Computed values

According to DFT-PBEsol, NiSn (C2/m) has a Debye temperature from elastic constants of 341.6 K.

According to vdW-DF3-opt2, Nb2TiWC4 (P3m1) has a calculated Eg of 0.00 eV.

According to rev-vdW-DF2, AlBiGaN (Pmn21) (+2.4% biaxial strain in the (010) plane) (remark: doubtful) has an energy relative to the unstrained structure of 9.588 meV atom⁻¹.

According to N12, SSe9Ta4Ti (R3m) has a calculated Eg of 0.00 eV.

According to PBE0, Be3HgSe4 (P-43m) has a bulk modulus B0 of 72 GPa.

At the DFT-r2SCAN level, B8NbV7 (C2) (+2% biaxial strain in the (001) plane) shows an atomic volume of 9.6 Å^3/atom.

At the GFN1-xTB (tight binding) level, SiC (silicon carbide) (P3m1) (-2% biaxial strain in the (11-20) plane) shows a calculated Eg of 2.09 eV. Experimentally, unstrained SiC (hexagonal, P63mc) has a band gap of 3.26 eV.

At the AM05 level, Y2Ni3SnGe4 (P-4m2) (on the lattice of Y2Ni3AlGe4) shows an electronic density of states near the Fermi level (within about 0.2 eV) of 0.316 states/eV per atom.

At the SevenNet-0 (machine-learned potential) level, Al3Ga4P3Sb4 (R3m) (+1.6% biaxial strain in the (0001) plane, other dimensions held) shows an energy relative to the unstrained structure of 4.204 meV atom⁻¹ and an average of the two in-plane principal stresses (tension taken as positive) of 1.606 GPa.

At the DFT (LDA) level, MoS8V2 (Cmm2) shows an electronic density of states near the Fermi level (within about 0.4 eV) of 0.404 states/eV per atom.

At the LAK level, AgAl2CuS4 (I-42m) shows a calculated Eg of 2.18 eV.

According to r2SCAN+rVV10, S2Se2TiW (P-3m1) has a bulk modulus B0 of 47 GPa.

At the HSE06+D3 level, W2TiS5Te (Cm) (+1% biaxial strain in the (001) plane, other dimensions held) shows a calculated Eg^dir of 0.885 eV, an energy relative to the unstrained structure of 1.474 meV atom⁻¹ and an average of the two in-plane principal stresses (tension taken as positive) of 1.452 GPa.

At the DFT-HSE06 level, ScZrNi4Al2 (P-6m2) shows an electronic density of states near the Fermi level (within about 0.2 eV) of 0.591 states/eV per atom, a Voigt–Reuss–Hill shear modulus of 46.23 GPa, a modulus of elasticity (Hill average) of 125.0 GPa, an elastic stiffness coefficient c11 of 216.1 GPa, an elastic stiffness coefficient c12 of 116.1 GPa and an elastic stiffness coefficient c13 of 102.4 GPa.

At the HSEsol level, HgPbSe4Sn2 (Imma) (Imma order with 62% unlike pairs) (remark: doubtful: it includes the strain energy of another functional's geometry) shows an energy relative to the P2/m ordering of -0.131 meV atom⁻¹.

According to DFT-r2SCAN, AgCu2GaSe4 (I-42m) has an electronic density of states near the Fermi level (within about 0.2 eV) of 0.666 states/eV per atom.